compound & symmetry & theory & result \\
\hline
ZrCu2Zn10 & Fmmm & DFT-r2SCAN & ε$_{2}$^inter(0.5 eV) 72; ε$_{2}$^inter(0.75 eV) 59; ε$_{2}$^inter(1 eV) 44; ε$_{2}$^inter(1.25 eV) 32; ε$_{2}$^inter(1.5 eV) 24; ε$_{2}$^inter(2 eV) 17 \\
GaAu$_{4}$Ag$_{2}$ & Cmmm, orthorhombic & DFT-r2SCAN & ε$_{2}$^inter(3 eV) 7.5; ε$_{2}$^inter(5 eV) 4.6 \\